First-principles data

* cubic Laves phase HfMo2, r2SCAN structure: HSE product ρλ of resistivity and mean free path (constant mean free path) 12.9 ×10⁻¹⁶ Ω m²
* cubic RuSi (Pm-3m), Cl interstitial defect: GGA-PBEsol (remark: not checked against measurements; may not be converged with the cell's size) formation energy relative to that of Cl's most stable site (extreme Ru-rich limit, where a native defect costs no energy) 5.21 eV, formation energy relative to that of Cl's most stable site (extreme Si-rich limit, where a native defect costs no energy) 4.82 eV, formation energy relative to that of Cl's most stable site (chemical potentials midway between their two extremes) 4.43 eV